Simulation summary

According to GGA-PBE, I2O6Ra in C2/c has a mass density of 5.09 g/cc and a crystal binding energy relative to isolated atoms of 3.54 eV per atom.
In the lab, Mg2P2O7(H2O)3 (amorphous) shows a density of 2.56 g/cm³ (specific gravity). At the r²SCAN level, Mg2P2O7·3H2O in P1 shows a mass density of 2.72 g/cc, a ΔE vs. competing phases of 50 meV per atom and a crystal binding energy relative to isolated atoms of 4.59 eV per atom.
According to r²SCAN, IrGa3 in Pnma has a mass density of 10.30 g/cc, a crystal binding energy relative to isolated atoms of 4.31 eV per atom and an electronic density of states at the Fermi level N(EF) of 0.29 per eV per atom.
According to r²SCAN+U, MoI2Cl in Cmcm has a mass density of 4.28 g/cc.